Calculated properties

According to DSH+SOC, Al2In3NP4 (Imm2) has a calculated lowest direct bandgap of 1.485 eV.

At the HSE06 level, Mo4Ru3W (P4/mmm) shows a calculated Eg of 0.0 eV.

According to MACE-MPA-0 (machine-learned potential), CsI5STaTl (Imm2) (remark: doubtful: it relaxed to a cell whose proportions differ from the given one's by over 8%) has an ω_max(Γ) of the simulation cell of 488.5 1/cm and a mixing enthalpy with respect to I4mm Cs2TaSI5 and I4mm Tl2TaSI5 of 2.141 meV per atom.

According to PBEsol, Mg2Rh (P-3m1) has a basal-plane resistivity scaling figure of merit (ρ0λ) of 11.62 10⁻¹⁶ Ω m², an out-of-plane (c-axis) ρλ product of 12.52 10⁻¹⁶ Ω m², a polycrystalline Poisson's ratio ν (Hill average) of 0.343, a speed of sound (longitudinal, polycrystalline) of 4.996 km s⁻¹, a polycrystalline shear wave velocity of 2.443 km s⁻¹ and an elastic Debye temperature θD of 323.0 K.